| formula | case | theory | remark | core-level Ti 2p3/2 binding energy (from the Fermi level, calibrated to one measured line) [eV] |
|---|---|---|---|---|
| TiN(111), with a full layer of NH in the places of the next N | surface Ti atom (bonded to 6 N; 1.1 Å below the surface's top heavy atom; one of 12 alike) | RPBE ΔSCF on r²SCAN+rVV10 geometries | its lab check passed, but had no case like this; an idealized termination; its calibration, in a metal, may not carry over | 454.87 |
| clean (001)-oriented C54 TiSi2 surface | surface Ti atom (bonded to 6 Si, and to O of the adsorbate; 0.2 Å below the adsorbate-free surface's top heavy atom) beside reacted O2 (split into 2 × O (on Si and Ti)), coverage 0.64 per nm² | RPBE ΔSCF on r²SCAN+rVV10 geometries | its lab check passed, but had no case like this; the thin slab distorts; the surface is metastable, as it has a lower form; its calibration, in a metal, may not carry over; other products may be lower | 453.60 |